At the G0W0@r²SCAN (with r²SCAN's spin-orbit coupling added) level, Zn₂SiTe₄ in I-4 shows a lowest direct bandgap relative to the fundamental bandgap (one-shot GW with spin-orbit interaction) of 0.14 eV.
At the G0W0@r²SCAN (with r²SCAN's spin-orbit coupling added) level, chalcopyrite MgGeAs₂ shows a lowest direct bandgap relative to the fundamental bandgap (one-shot GW with spin-orbit interaction) of 0.00 eV.
According to G0W0@r²SCAN (with r²SCAN's spin-orbit coupling added), AgZn2GaSe4 in I-42m has a lowest direct bandgap relative to the fundamental bandgap (one-shot GW with spin-orbit interaction) of 0.00 eV.
At the G0W0@r²SCAN (with r²SCAN's spin-orbit coupling added) level, Ag₂BeSnS₄ in I-42m shows a lowest direct bandgap relative to the fundamental bandgap (one-shot GW with spin-orbit interaction) of 0.00 eV.